When Mo(N(CH3)2)4 adsorbed on Si-terminated hexagonal MoSi2(10-11) is calculated with rev-vdW-DF2 (remark: this method missed its lab check on binding energies), the adsorption Gibbs free energy ΔG$_{ads}$(T, p) at T = 200 °C and p = 10 Pa, harmonic approximation is -0.51 eV, the adsorption Gibbs free energy ΔG$_{ads}$(T, p) at T = 300 °C and p = 10 Pa, harmonic approximation is -0.13 eV and the adsorption Gibbs free energy ΔG$_{ads}$(T, p) at T = 400 °C and p = 10 Pa, harmonic approximation is 0.26 eV.